{"formula": "olivine-type Ca2SnS4", "case": "(001) surface", "xc": "r²SCAN+rVV10", "specific surface energy [J/m²]": 0.7}